1. Cd₄As₃P₅ (P1, no. 1): HSE06 computed band gap Eg 1.99 eV
2. InAl₂NAs₂ (P3m1, no. 156), (112̄0) surface plane, 9.6-Å-thick slab: N12-SX computed band gap Eg 1.39 eV
3. AlIn5Sb6 (P31m): HSE06 computed band gap Eg 0.62 eV
4. TaWMo₂Ru₂Pt₂ (Cmmm, no. 65): HISS computed band gap Eg 0.00 eV
5. SrPdAuAs₂, (100) film, ~9 Å thick, indexed on the ordered crystal's axes: PBEsol computed band gap Eg 0.00 eV
6. FrLuS2 (P63/mmc): HSE12 computed band gap Eg 3.30 eV
7. TaGe (P2₁3, no. 198), (001) surface plane, 10.2-Å-thick slab: HSE12 computed band gap Eg 0.00 eV
8. IrPS₃Se (C2/m, no. 12), sheet, 1 monolayer: HSE06+D3 computed band gap Eg 2.58 eV